Calculations on LaTi4Se8 in R-3m with r²SCAN yield a density of 4.90 g/cm³, an energy above competing phases of 29 meV/atom, a cohesive energy of 4.81 eV/atom and a states at Fermi level of 0.57 per eV per atom. With r²SCAN, we obtain for Pu2ZnGa3 in P6/mmm, #191 a density of 10.39 g/cm³, an energy above competing phases of 3 meV/atom, a cohesive energy of 3.25 eV/atom and a states at Fermi level of 1.08 per eV per atom. Calculations on Sm2Ir2Cu in Immm, #71 with r²SCAN yield a density of 12.35 g/cm³, an energy above competing phases of -6 meV/atom and a states at Fermi level of 0.58 per eV per atom. Calculations on Zr3Ti2Si3 in P6_3/mcm, #193 with r²SCAN yield a density of 5.37 g/cm³, an energy above competing phases of -4 meV/atom, a cohesive energy of 5.95 eV/atom and a states at Fermi level of 0.40 per eV per atom. Calculations on NbPd6In in P4/mmm, #123 with r²SCAN yield a density of 11.25 g/cm³, an energy above competing phases of -10 meV/atom, a cohesive energy of 4.67 eV/atom and a states at Fermi level of 0.16 per eV per atom. With r²SCAN+rVV10, we obtain for Tl3VSe4 in I-43m, #217 a density of 7.05 g/cm³, an energy above competing phases of -47 meV/atom and a cohesive energy of 3.48 eV/atom. With r²SCAN+rVV10, we obtain for HfTa2Te6 in C2/m, #12 a density of 8.53 g/cm³, an energy above competing phases of 41 meV/atom, a cohesive energy of 4.84 eV/atom and a states at Fermi level of 0.51 per eV per atom. With r²SCAN, we obtain for Sc12Ni6In in Im-3, #204 a density of 4.56 g/cm³, an energy above competing phases of 13 meV/atom, a cohesive energy of 4.52 eV/atom and a states at Fermi level of 0.88 per eV per atom. With r²SCAN+rVV10, we obtain for RaMgF4 in Cmcm, #63 a density of 6.20 g/cm³, an energy above competing phases of 8 meV/atom and a cohesive energy of 5.17 eV/atom. With r²SCAN, we obtain for ScPtCu2 in I4/mmm a density of 10.57 g/cm³, an energy above competing phases of 40 meV/atom, a cohesive energy of 4.99 eV/atom and a states at Fermi level of 0.40 per eV per atom. With r²SCAN, we obtain for Sc4SbTe4 in C2/m, #12 a density of 5.35 g/cm³, an energy above competing phases of 8 meV/atom, a cohesive energy of 4.45 eV/atom and a states at Fermi level of 0.31 per eV per atom. Calculations on orthorhombic perovskite PbRuO3 in Pnma, #62 with r²SCAN yield a density of 9.56 g/cm³, an energy above competing phases of 103 meV/atom, a cohesive energy of 4.66 eV/atom and a states at Fermi level of 0.27 per eV per atom. With r²SCAN, we obtain for Sr2AgIn3 in Cm, #8 a density of 6.06 g/cm³, an energy above competing phases of 9 meV/atom, a cohesive energy of 2.81 eV/atom and a states at Fermi level of 0.50 per eV per atom. When SnP (Fm-3m) is measured, the density is 5.86 g/cm³ (NaCl type, high-pressure phase quenched to ambient, powder X-ray diffraction). With r²SCAN, we obtain for rock-salt SnP in Fm-3m a density of 5.81 g/cm³, an energy above competing phases of 57 meV/atom, a cohesive energy of 3.31 eV/atom and a states at Fermi level of 0.31 per eV per atom. With r²SCAN, we obtain for VFe in Fd-3m, #227 a density of 6.88 g/cm³, an energy above competing phases of 176 meV/atom, a cohesive energy of 4.60 eV/atom and a states at Fermi level of 0.54 per eV per atom. With r²SCAN, we obtain for Y3Rh6Ga5 in Pmmn, #59 a density of 8.59 g/cm³, an energy above competing phases of 0 meV/atom, a cohesive energy of 5.13 eV/atom and a states at Fermi level of 0.35 per eV per atom. With r²SCAN, we obtain for Sc2ZrN3 in C2/m a density of 5.33 g/cm³, an energy above competing phases of 1 meV/atom, a cohesive energy of 6.82 eV/atom and a states at Fermi level of 0.19 per eV per atom. Calculations on MgAl2Ge2 in P-3m1 with r²SCAN yield a density of 3.78 g/cm³, an energy above competing phases of -25 meV/atom, a cohesive energy of 3.46 eV/atom and a states at Fermi level of 0.09 per eV per atom. With r²SCAN, we obtain for La8NiIr5 in I-4, #82 a density of 9.78 g/cm³, an energy above competing phases of 7 meV/atom, a cohesive energy of 5.80 eV/atom and a states at Fermi level of 0.52 per eV per atom. Calculations on Zr5Pb3 in P63/mcm with r²SCAN yield a density of 9.47 g/cm³, an energy above competing phases of -15 meV/atom, a cohesive energy of 4.98 eV/atom and a states at Fermi level of 0.54 per eV per atom. With r²SCAN, we obtain for Ni2Pd3 in C2/c a density of 10.78 g/cm³, an energy above competing phases of 47 meV/atom, a cohesive energy of 4.29 eV/atom and a states at Fermi level of 0.87 per eV per atom. Calculations on BaCaSn in Pnma, #62 with r²SCAN+rVV10 yield a density of 4.37 g/cm³, an energy above competing phases of -58 meV/atom and a cohesive energy of 3.48 eV/atom. As measured, Cu2SiS3 (Cc) has a density of 3.63 g/cm³ (low-temperature). Calculations on monoclinic Cu2SiS3 with r²SCAN+rVV10 yield a density of 4.04 g/cm³, an energy above competing phases of 3 meV/atom and a cohesive energy of 4.27 eV/atom. In experiments on GdVO4 (I41/amd), the density is 5.47 g/cm³ (single crystal). Calculations on GdVO4 in I4_1/amd, #141 with r²SCAN yield a density of 5.48 g/cm³, an energy above competing phases of -212 meV/atom and a cohesive energy of 6.59 eV/atom.